Simulation summary

At the LAK on r2SCAN geometries level, a Zn atom (bonded to 4 O; 3.81 Å from the defect) at interstitial H (charge -1; as H on metal; nearest metals Zn at 1.7 Å, In at 1.8 Å, Zn at 2.9 Å, Ga at 3.2 Å and In at 3.4 Å) in amorphous InGaZnO4 (cooled at 270 K/ps) (remark: such values missed their lab check; a learned potential made the glass; usually not the lowest form at this charge; includes a lasting rearrangement of the glass) shows a quadrupole coupling C_Q of ⁶⁷Zn of -18.9 MHz.